Simulation summary

formula; system; theory; remark; out-of-plane electric field E_z inside the film (negative if antiparallel to P) [MV/cm]
shorted FeCAP made of (001)-oriented Pca21 Hf0.5Zr0.5O2 and (111)-oriented, titanium-terminated TiN electrodes; 10 cation planes thick, ordered alloy, rock-salt TiN strained to fit the film, abrupt single-domain model, polarization counted from cubic fluorite; RPBE on r²SCAN+rVV10 geometries; "not checked against measurements; the film became distorted at an interface"; -1.9